Calculated properties

Crystal  Symmetry  System  Functional  Remark  Result
reaction 1/3 AlH3(N(CH3)3)(g) + 1/3 [CuI]3(g) → Cu(s) + 1/3 AlI3(g) + 1/3 N(CH3)3(g) + 1/2 H2(g)  -  -  ωB97M(2) with measured sublimation enthalpies  the same calculation in ωB97M-V missed its lab check  298 K reaction enthalpy -0.36 eV
amorphous SiO2 with 1.4 free OH per nm²  -  etch step (*O)3SiF + H2O(g) → (*O)2SiF(OH) + *OH (H2O breaking the Si-O back bond), at the Si that starts bonded to F at 1.58, O at 1.63, O at 1.63 and O at 1.65 Å, whose 1.65 Å bond breaks, 1.45 nm² cell  transition-state theory on rev-vdW-DF2//r2SCAN+rVV10  r2SCAN+rVV10 missed its lab check on barriers; a higher saddle may lie on the way; one patch of a glass that a learned potential made; one site of one small amorphous model; the barrier may be largely the molecule's release from another site; the surface is metastable, as it has a lower form  base-10 logarithm of the reaction rate in s⁻¹ per unoccupied site, starting from the gaseous reactant at 1 Torr and 250 °C -3.6; base-10 logarithm of the reaction rate in s⁻¹ per unoccupied site, starting from the gaseous reactant at 1 Torr and 600 °C -1.4; log10 of the rate constant in s⁻¹ for passage from the adsorbed state through the TS at 25 °C -8.2; log10 of the rate constant in s⁻¹ for passage from the adsorbed state through the TS at 250 °C 0.8; log10 of the rate constant in s⁻¹ for passage from the adsorbed state through the TS at 600 °C 5.5
the reaction NH3* + I* → NH2* + HI* on Si/Ti-terminated Ti5Si3(0001)  -  -  optB88-vdW//rev-vdW-DF2  the same calculation in rev-vdW-DF2 missed its lab check; the program warned about an electronic state; the saddle has no imaginary mode on a rigid slab; the barrier may be too low, as DFT didn't follow the whole path; a much lower path may exist  reaction barrier referenced to the separately adsorbed reactants 2.42 eV
(La, Sc) co-substituted perovskite BaTiO₃ (2 La on Ba sites and 2 Sc on Ti sites per 8 formula units)  -  one special quasirandom structure, relaxed to σ = 0, space group Cm, pseudocubic a ≤ b ≤ c, single-domain, T = 0 K, constant strain  DFT (PBEsol)  the same calculation in r2SCAN+rVV10 missed its lab check; seems to include a switch that may be irreversible; the cell is polar, so this may be a frozen ferroelectric's response  c-axis relative permittivity between −1 and +1 MV/cm 277; polarization change ΔP from 0 to 1 MV/cm along the stiffer of the ±c directions 5.46 μC cm⁻²; energy storage density at 1 MV/cm in the stiffer direction along the c axis 2.60 J/cm³; change in c-axis polarization on applying 1 MV/cm along c with the softer polarity 43.41 μC cm⁻²; Wst at 1 MV/cm (field along the softer of ±c) 6.56 J/cm³
H-passivated Si(100)-2×1 surface made up of H–Si–Si–H dimers  -  gain peak (mostly the C-H stretch of CH bonded to two C) in the infrared difference spectrum (after less before, reacting groups only, field normal to the surface, 20 cm-1 line width) of the step Si-H* + SiPh(OMe)3 → Si-SiPh(OMe)2* + MeOH, in-plane cell area of 1.2 nm²  r2SCAN+rVV10  the product may have lower forms  ω_harm 3172 cm⁻¹
Zn-doped BAs (F-43m, 3.12% of B sites substituted, 1.1×10²¹ cm⁻³)  -  neutral dopants in a periodic supercell, undoped r2SCAN lattice parameters, without SOC  LAK on r2SCAN geometries  not checked against measurements  hole Fermi energy Ev − EF of the undoped host at equal hole density in the rigid-band approximation 0.386 eV; N(EF) of the undoped host with rigid bands at the same hole concentration 4.8e+21 per eV per cm³
Co(tmeda)Cl₂* + H* → Co(tmeda)Cl* + HCl* on Co(0001)  -  tmeda: tetramethylethylenediamine  r2SCAN+rVV10//rev-vdW-DF2  this method puts whole depositions too far uphill; a bond is so stretched that an adsorbate may be little more than its pieces; a pose with a barely broken bond is lower  energy change of the surface reaction, each species adsorbed on its own 2.24 eV
3C-carborundum  -  Cr_C, +2 charge state with 2 unpaired spins, chromium displaced to an interstitial-like position next to its vacated site, excluding scattering by free carriers  r2SCAN + T-matrix and Boltzmann transport  this method missed its lab check on dopants that give free carriers; the defect's scattering is probably a little low; leaves out scattering by the defect's spin or reorientation; may not be converged in the phonon mesh; rough, as a distortion around the defect is nearly unstable; the force constants are rough  defect density required to reduce the lattice thermal conductivity by 10% at 300 K 1.7e+18 per cm³; defect density required to reduce the lattice thermal conductivity by 50% at 300 K 2.5e+19 per cm³
amorphous In-Ga-Zn oxide (In:Ga:Zn = 5:1:3)  -  In atom (bonded to 6 O at 2.10 to 2.42 Å), defect-free, quenched sample 5  LAK on r2SCAN geometries  such values missed their lab check, which had only other elements; a learned potential made the glass  ¹¹⁵In quadrupole coupling C_Q (eQV_zz/h) -164 MHz
gallium mononitride  P6₃mc, no. 186  substitutional B on the Ga site at a pure-edge threading dislocation (b = a), Burgers vector 1/3⟨11-20⟩, line along [0001], glide plane (1-100), core structure: 5/7 ring, one defect per 10.4 Å of line  HSE06 on r2SCAN geometries  the same calculation in r2SCAN missed its lab check in Si  binding energy to the dislocation (positive = attractive) at a Fermi level 1.6 eV above the VBM 2.78 eV; binding energy to the dislocation (positive = attractive) at a Fermi level 2.8 eV above the VBM 2.78 eV
missing W atom near the interface between an h-BN overlayer and monolayer WSe₂  -  3.2 Å deep in single-layer WSe₂ (interface 2), Se-coordinated site, CN = 6  r2SCAN+rVV10  one site in one model; one charge is only metastable; includes a wider rearrangement of the stack; not converged with the cell's size; the same calculation in HSE06 missed its lab check  thermodynamic charge transition level ε(+1/0) relative to the valence band maximum of monolayer WSe₂ -0.21 eV
SiH₃Cl* → SiH₂Cl* + H* on Co/Si-terminated CoSi(100) with 3.4 preadsorbed CO per nm²  -  in-plane cell area 1.17 nm²  harmonic transition-state theory on rev-vdW-DF2  this method missed its lab check on clean surfaces' barriers  log10 of the reverse rate constant in s⁻¹ at 300 °C, per site at unit coverages 9.7; log₁₀ of the reaction probability per gas-surface collision at 300 °C, without blocking by the layer 0.0
bare (101̄0)-oriented AlN surface  -  ordered monolayer of the carboxylic acid C7H6O2 (R-COOH → RCOO* + H*, R = phenyl, H* on a surface anion), grafting density 3.24 molecules/nm², 1 per simulation cell  rev-vdW-DF2  this kind of calculation missed its lab check; such tilts were far too large  tail tilt angle θ from the surface normal 44 degrees
β-gallium sesquioxide  C2/m, no. 12  In_Ga–V_Ga center, charge -1, spin 1, on the Ga site with 4 O at a mean 1.84 Å and the Ga site with 6 O at a mean 2.00 Å, about Cs symmetry, nucleus: O with 2 Ga at 1.97 to 1.98 Å, 7.45 Å from the atom with the most spin  HSE06 hybrid DFT  -  ¹⁷O A_iso -24.0 MHz; ¹⁷O anisotropic HFCC A_aniso (A∥ = A_iso + 2A_aniso) -67.6 MHz; ¹⁷O quadrupole coupling constant -14.6 MHz; quadrupole asymmetry parameter 0.31; N↑ − N↓ in the atom's Voronoi cell 0.928 electrons; PAW-sphere s spin population of the atom 0.013 electrons
the gas-phase oxidative addition Rh(EtCp) + H2O → RhH(EtCp)(OH)  -  -  transition-state theory with Eckart tunneling on CCSD(T)//ωB97X-D3(BJ)  the same calculation in ωB97M-V missed its lab check on rates; needs a change of spin, so may be far slower; another path, which needs no crossing of spins, may set the rate; may be far slower at low pressure; its basis overbinds saddles with such heavy atoms, so the barrier is probably too low  singlet-channel log₁₀[k∞(100 °C)/(cm³ molecule⁻¹ s⁻¹)] -14.8; singlet-channel log₁₀[k∞(200 °C)/(cm³ molecule⁻¹ s⁻¹)] -14.7; singlet-channel log₁₀[k∞(300 °C)/(cm³ molecule⁻¹ s⁻¹)] -14.6; singlet-channel log₁₀[k∞(400 °C)/(cm³ molecule⁻¹ s⁻¹)] -14.5
gaseous AlH(OMe)2  -  name: hydridodimethoxoaluminium  binary-encounter-Bethe (BEB) theory on G0W0 levels//ωB97X-D3(BJ)  not checked against measurements  total ionization cross section at an incident electron energy of 100 eV 12.4 Å²; total ionization cross section at an incident electron energy of 200 eV 10.1 Å²; total ionization cross section at an incident electron energy of 500 eV 5.99 Å²; total ionization cross section at an incident electron energy of 1000 eV 3.65 Å²
the gas-phase protolysis SiCl2(NH2)2 + NH3 → SiCl(NH2)3 + HCl  -  -  transition-state theory with Eckart tunneling on CCSD(T)//ωB97X-D3(BJ)  the same calculation in ωB97M-V missed its lab check on rates  decadic logarithm of the reaction rate constant in cm³ per molecule per second at 100 °C in the high-pressure limit -16.0; decadic logarithm of the reaction rate constant in cm³ per molecule per second at 200 °C in the high-pressure limit -15.5; decadic logarithm of the reaction rate constant in cm³ per molecule per second at 300 °C in the high-pressure limit -15.2; decadic logarithm of the reaction rate constant in cm³ per molecule per second at 400 °C in the high-pressure limit -15.0
aqueous [Ce(C2O4)3(H2O)2]³⁻  -  distorted dodecahedral, doublet, ligand bound by 6 carboxyl O; ligand, in any protonation state: oxalate  ωB97M-V/SMD//B3LYP-D4 with no outer waters  -  IAO partial charge of Ce 1.33 e; mean intrinsic atomic orbital charge per oxalate ligand -1.54 e; mean IAO partial charge on the H₂O ligands 0.14 e; partial charge on the most positive H atom from intrinsic atomic orbital analysis 0.424 e; unpaired spin population on the Ce atom 1.01
gas-phase reaction Rh(NH₂)F₅ + NH₃ → Rh(NH₂)₂F₄ + HF  -  -  transition-state theory with Eckart tunneling on ωB97M-V//ωB97X-D3(BJ)  this method missed its lab check on rates; spin-contaminated; needs a change of spin, so may be far slower; another path, which needs no crossing of spins, may set the rate; overstated, as the saddle lies below the reactants  log10 of the fraction of collisions that lead to reaction at 100 °C, quartet path, high-pressure limit -0.1; log10 of the fraction of collisions that lead to reaction at 200 °C, quartet path, high-pressure limit -0.3; log10 of the fraction of collisions that lead to reaction at 300 °C, quartet path, high-pressure limit -0.7; log10 of the fraction of collisions that lead to reaction at 400 °C, quartet path, high-pressure limit -0.9
amorphous Al₂O₃ surface with OH at an areal density of 7.2 nm⁻²  -  O atom (bonded to C and Hf, and to Al of the surface) of intact adsorbed Hf(MeCp)2Me(OMe), surface concentration Γ = 0.45 nm⁻²  r2SCAN on r2SCAN+rVV10 geometries  one small patch, and a learned potential made the glass; the surface is metastable, as it has a lower form; a bond of the surface opens  O Bader charge (ground state) -1.33 e; Bader charge on core-ionised O, counting the hole's positive charge -0.77 e; Bader electron gain ΔN of the adsorbate in response to core ionization (overestimates the transferred charge) 0.10
carbon  Fd3̄m, no. 227  W_C, charge +1, spin 1/2, about D2d symmetry, nucleus: W with 12 C at 1.86 to 2.60 Å, part of the defect and with the most spin  PBEsol on HSE06 geometries  -  N↑ − N↓ in the atom's Voronoi cell 0.647 electrons
bixbyite diindium trioxide  -  Ga_In–V_In center, In sites: CN = 6 to O, d_avg = 2.19 Å, and CN = 6 to O, d_avg = 2.19 Å, M = 1 μB (q = 0), 0 μB (q = -1)  HSE06 + one-dimensional multiphonon theory  a lower electronic state was found; such values missed their lab check badly, and real capture can be far faster  direct non-radiative multiphonon capture cross-section for electrons at 300 K, defect initially in charge state 0 2.6e-19 cm²; direct non-radiative multiphonon capture cross-section for electrons at 150 K, defect initially in charge state 0 4.1e-21 cm²; direct non-radiative multiphonon capture cross-section for electrons at 450 K, defect initially in charge state 0 1.6e-18 cm²; electron trapping coefficient at 300 K via direct multiphonon emission, trap charge state 0 prior to capture 6.5e-12 cm³/s; activation energy of the electron capture cross-section near 300 K, charge state 0 0.13 eV
a-GaZnO (Ga:Zn = 1:1)  -  O atom (bonded to 1 Ga and 2 Zn; 3.34 Å from the defect) (the lower in shift of 2 such) at an O vacancy (charge 0; the missing O was bonded to 1 Ga and 3 Zn; nearest metals Zn at 1.5 Å, Zn at 1.6 Å, Zn at 1.9 Å, Ga at 1.9 Å and Zn at 3.7 Å)  r2SCAN meta-GGA  not checked against measurements; a learned potential made the glass; with the core hole its sign may differ  initial-state O 1s core-level binding energy shift relative to the O average in the defect-free film -0.42 eV; defect-induced initial-state shift in the O 1s binding energy of the same atom 0.07 eV
a-InGaZnO (In:Ga:Zn = 10:1:1)  -  O atom (bonded to 4 In; 3.78 Å from the defect) at two interstitial H from a split H2 (charge 0; as one H on metal and a hydroxyl; the metals nearest to either H are In at 1.9 Å, In at 2.0 Å, In at 2.5 Å, In at 2.6 Å and In at 2.7 Å)  r2SCAN meta-GGA  such values missed their lab check; a learned potential made the glass  ¹⁷O NMR quadrupolar coupling parameter C_Q 2.54 MHz; η (EFG) 0.24
α-beryllium monoxide  -  Br_O  G₀W₀@r2SCAN + r2SCAN relaxation energies  a charge may not be stable; the host's gap may be too narrow; the carriers probably lie mostly on the host's atoms; not converged with the cell's size; not checked against measurements  (0/-) CTL above the VBM 9.23 eV
Si-site C complexed with H in the vicinity of the interface between SiO₂ and basal-plane 4H-SiC  -  1.4 Å inside 4H-SiC from interface 2, SiO₂/4H-SiC on the (0001̄) C face  HSE06 hybrid DFT  one site in one model  total spin magnetisation in charge state 0 1 μB; maximum on-site spin moment from Hirshfeld partitioning, on C, charge state 0 0.43 μB
a-InGaZnO (In:Ga:Zn = 3:2:1)  -  11 O atoms (those within 4 Å of the defect) at an O vacancy holding one H (charge +1; as H on metal; the missing O was bonded to 1 In, 2 Ga and 1 Zn; nearest metals Ga at 1.8 Å, In at 2.0 Å, Ga at 2.6 Å, Zn at 3.1 Å and Ga at 3.2 Å)  r2SCAN meta-GGA  not checked against measurements; a learned potential made the glass; without the cell's charged background, about 0.2 eV higher per unit of positive charge  average initial-state O 1s BE shift vs. the same atoms in the defect-free cell 0.09 eV
InMe3 adsorbed on β-Si3N4(0001) with 6.0 Si-H and 6.0 NH per nm²  -  adsorbed without dissociation, 0.67/nm²  ωB97M-V//r2SCAN+rVV10  not checked against measurements  adsorption energy (negative if bound) -0.92 eV
gas-phase dissociative ionization AsCl₂(hmds) + e⁻ → AsCl₂ + hmds⁺ (rearranged) + 2 e⁻  -  hmds: bis(trimethylsilyl)amido  PBE0-D3(BJ)//ωB97X-D3(BJ)  not checked against measurements  0 K thermochemical limit for the reaction 8.74 eV
a-InZnO (In:Zn = 2:1)  -  In atom (bonded to 6 O; 3.32 Å from the defect) at interstitial H (charge -1; as H on metal; nearest metals Zn at 2.0 Å, In at 2.0 Å, Zn at 2.0 Å, Zn at 2.3 Å and Zn at 3.1 Å)  r2SCAN meta-GGA  such values missed their lab check, which had only other elements; a learned potential made the glass; it may ionize in a larger cell; usually not the lowest form at this charge  ¹¹⁵In quadrupole coupling C_Q (eQV_zz/h) -104 MHz; η (EFG) 0.68
F at the Σ5 [001] symmetric tilt grain boundary with (310) boundary plane in fcc Al  -  substitutional at Al site, 0.99 solute atoms/nm²  PBEsol + Landauer transport  the same calculation in r2SCAN missed its lab check on pure metals' clean boundaries; may not be converged  ΔRA relative to the clean boundary 0.069 fΩ m²; specific resistance (resistance × area) 0.387 fΩ m²; average electron reflection coefficient 37.0 %; Landauer conductance per unit area 0.9551 ×10¹⁵ S/m²
amorphous InGaZnO4 (cooled at 270 K/ps)  -  O atom (bonded to 1 In, 2 Ga and 1 Zn; to 2 In and 1 Ga without the defect; 2.57 Å from the defect) at an O vacancy with one H 3.6 Å away (charge -1; as H on metal; the missing O was bonded to 2 In and 1 Ga; the metals nearest to the vacant site are Zn at 1.5 Å, In at 1.9 Å, Zn at 2.1 Å, Zn at 2.6 Å and Ga at 3.0 Å)  r2SCAN meta-GGA  such values missed their lab check; a learned potential made the glass; metals trap two of the electrons, and in HSE06 such forms are almost never as stable as charge +1; includes a lasting rearrangement of the glass  ¹⁷O NMR quadrupolar coupling parameter C_Q -1.77 MHz; η (EFG) 0.80